DFT results

Calculations on Y2Ti2Si2C (space group I4/mmm, No. 139) with r2SCAN yield a principal EFG component Vzz at the Si site of -0.26 ×10²¹ V/m², a silicon electric field gradient (EFG) asymmetry parameter of 0.00, a principal EFG component Vzz at the C site of 1.41 ×10²¹ V/m² and a carbon electric field gradient (EFG) asymmetry parameter of 0.00.

Calculations on Hf2ZrTaN4 (space group P2/m, No. 10) with r2SCAN yield a principal EFG component Vzz at the Zr site of -0.91 ×10²¹ V/m², a zirconium electric field gradient (EFG) asymmetry parameter of 0.19, a magnitude of the Zr quadrupole coupling constant of 3.88 MHz, a position of the highest-frequency peak in the zirconium NQR spectrum of 1.15 MHz, a principal EFG component Vzz at the Ta site of 1.99 ×10²¹ V/m² and a tantalum electric field gradient (EFG) asymmetry parameter of 0.95.

Calculations on Si(SO4)2 (space group C2/m) with r2SCAN+rVV10 yield a principal EFG component Vzz at the Si site of 3.26 ×10²¹ V/m², a silicon electric field gradient (EFG) asymmetry parameter of 0.62, a principal EFG component Vzz at the S site of -5.98 ×10²¹ V/m², a sulfur electric field gradient (EFG) asymmetry parameter of 0.01, a magnitude of the S quadrupole coupling constant of 10.0 MHz and a position of the highest-frequency peak in the sulfur NQR spectrum of 5.02 MHz.

Calculations on Mg2Co3Si (space group P6_3/mmc, No. 194) with r2SCAN yield a principal EFG component Vzz at the Mg site of -0.87 ×10²¹ V/m², a magnesium electric field gradient (EFG) asymmetry parameter of 0.00, a magnitude of the Mg quadrupole coupling constant of 4.20 MHz, a position of the highest-frequency peak in the magnesium NQR spectrum of 1.26 MHz, a principal EFG component Vzz at the Co site of -1.59 ×10²¹ V/m² and a cobalt electric field gradient (EFG) asymmetry parameter of 0.72.

Calculations on C8HN4O2Rb (space group P21/c) with r2SCAN+rVV10 yield a principal EFG component Vzz at the Rb site of -1.29 ×10²¹ V/m², a rubidium electric field gradient (EFG) asymmetry parameter of 0.91, a magnitude of the Rb quadrupole coupling constant of 4.18 MHz, a position of the highest-frequency peak in the rubidium NQR spectrum of 2.36 MHz, a principal EFG component Vzz at the H site of 3.36 ×10²¹ V/m² and a hydrogen electric field gradient (EFG) asymmetry parameter of 0.13.

Calculations on ZnCN2 (space group I-42d) with r2SCAN yield a principal EFG component Vzz at the Zn site of -2.67 ×10²¹ V/m², a zinc electric field gradient (EFG) asymmetry parameter of 0.85, a magnitude of the Zn quadrupole coupling constant of 7.86 MHz, a position of the highest-frequency peak in the zinc NQR spectrum of 2.13 MHz, a principal EFG component Vzz at the C site of -4.09 ×10²¹ V/m² and a carbon electric field gradient (EFG) asymmetry parameter of 0.04.

Calculations on ScTi3Ir4 (space group P4/mmm, No. 123) with r2SCAN yield a principal EFG component Vzz at the Sc site of -0.83 ×10²¹ V/m², a scandium electric field gradient (EFG) asymmetry parameter of 0.00, a magnitude of the Sc quadrupole coupling constant of 4.44 MHz and a position of the highest-frequency peak in the scandium NQR spectrum of 0.951 MHz.

With r2SCAN+U, we obtain for Mn2ZrF8 (space group I-4, No. 82) a principal EFG component Vzz at the Mn site of 3.06 ×10²¹ V/m², a manganese electric field gradient (EFG) asymmetry parameter of 0.42, a magnitude of the Mn quadrupole coupling constant of 24.4 MHz, a position of the highest-frequency peak in the manganese NQR spectrum of 7.10 MHz, a principal EFG component Vzz at the Zr site of 7.28 ×10²¹ V/m² and a zirconium electric field gradient (EFG) asymmetry parameter of 0.00.

With r2SCAN, we obtain for Sc12Fe6Sb (space group Im-3, No. 204) a principal EFG component Vzz at the Sc site of -3.16 ×10²¹ V/m², a scandium electric field gradient (EFG) asymmetry parameter of 0.55, a magnitude of the Sc quadrupole coupling constant of 16.8 MHz, a position of the highest-frequency peak in the scandium NQR spectrum of 3.49 MHz, a principal EFG component Vzz at the Fe site of -4.34 ×10²¹ V/m² and an iron electric field gradient (EFG) asymmetry parameter of 0.28.

Calculations on K3SmSi2O7 (space group P63/mcm) with r2SCAN yield a principal EFG component Vzz at the Si site of 2.58 ×10²¹ V/m² and a silicon electric field gradient (EFG) asymmetry parameter of 0.11.

Calculations on C30H25BBr3N6Tl (space group R3, No. 146) with r2SCAN+rVV10 yield a principal EFG component Vzz at the Tl site of -25.6 ×10²¹ V/m², a thallium electric field gradient (EFG) asymmetry parameter of 0.00, a principal EFG component Vzz at the B site of -1.49 ×10²¹ V/m², a boron electric field gradient (EFG) asymmetry parameter of 0.00, a magnitude of the B quadrupole coupling constant of 1.46 MHz and a position of the highest-frequency peak in the boron NQR spectrum of 0.732 MHz.

Calculations on RbAgPdF5 (space group Imma) with r2SCAN yield a principal EFG component Vzz at the Rb site of -3.51 ×10²¹ V/m², a rubidium electric field gradient (EFG) asymmetry parameter of 0.45, a magnitude of the Rb quadrupole coupling constant of 11.3 MHz, a position of the highest-frequency peak in the rubidium NQR spectrum of 5.85 MHz, a principal EFG component Vzz at the Ag site of 13.9 ×10²¹ V/m² and a silver electric field gradient (EFG) asymmetry parameter of 0.01.

Calculations on C10H11ClN2O2S (space group P-1, No. 2) with r2SCAN+rVV10 yield a principal EFG component Vzz at the S site of 20.7 ×10²¹ V/m², a sulfur electric field gradient (EFG) asymmetry parameter of 0.76, a magnitude of the S quadrupole coupling constant of 34.8 MHz, a position of the highest-frequency peak in the sulfur NQR spectrum of 19.0 MHz, a principal EFG component Vzz at the Cl site of 34.6 ×10²¹ V/m² and a chlorine electric field gradient (EFG) asymmetry parameter of 0.14.

With r2SCAN, we obtain for VCoGa (space group P6_3/mmc, No. 194) a principal EFG component Vzz at the V site of -3.58 ×10²¹ V/m², a vanadium electric field gradient (EFG) asymmetry parameter of 0.00, a magnitude of the V quadrupole coupling constant of 4.50 MHz, a position of the highest-frequency peak in the vanadium NQR spectrum of 0.964 MHz, a principal EFG component Vzz at the Co site of 1.82 ×10²¹ V/m² and a cobalt electric field gradient (EFG) asymmetry parameter of 0.00.

Calculations on Ti4Mo2Au3C3 (space group C2/c, No. 15) with r2SCAN yield a principal EFG component Vzz at the Mo site of 3.13 ×10²¹ V/m², a molybdenum electric field gradient (EFG) asymmetry parameter of 0.64, a magnitude of the Mo quadrupole coupling constant of 1.67 MHz and a position of the highest-frequency peak in the molybdenum NQR spectrum of 0.468 MHz.

With r2SCAN, we obtain for Ti2Ni4Zn3 (space group C2/m, No. 12) a principal EFG component Vzz at the Ti site of 2.15 ×10²¹ V/m², a titanium electric field gradient (EFG) asymmetry parameter of 0.55, a magnitude of the Ti quadrupole coupling constant of 12.8 MHz and a position of the highest-frequency peak in the titanium NQR spectrum of 2.66 MHz.